Crystal & Space group & Theory & Result \\
\hline
NaTi2N3 & Cmcm & r²SCAN & conduction-band density of states effective mass 0.51 m_0; minimum directional electron effective mass 0.09 m_0; maximum directional electron effective mass 7.52 m_0; energy separation to the next conduction band at the CBM 1.57 eV; valence-band DOS effective mass 0.48 m_0; hole effective mass in the lightest direction 0.09 m_0 \\
hexagonal KAlSn & P$\bar{6}$m2 & r²SCAN & calculated band gap 0.1 eV \\
monoclinic BiCdO$_{2}$Cl & P2$_{1}$/m & HSE06 & calculated band gap 4.2 eV \\
CrB-type yttrium monosilicide & - & r²SCAN & atomic volume 22 Å³ per atom \\